When the initial uptake of Si2Cl6 after the inhibitor butanethiol (100 Pa; a full layer wherever it stays) on bare Cu(111) versus methylated amorphous SiO$_2$ (a model of SiOCH), with 2.8 Si-CH$_3$ and 1.4 OH per nm² (precursor at 10 Pa) is calculated with transition-state theory on rev-vdW-DF2//r2SCAN+rVV10 (no better than guessing on published processes) (remark: this method missed its lab check on sticking probabilities; first steps on ideal surfaces, not a film's selectivity; one patch of a glass that a learned potential made; the slab may have a lower form; this approach missed its lab check on selectivity), the log10 of the uptake selectivity for Cu(111) over SiOCH (ratio of rates) at 250 °C is -15.8.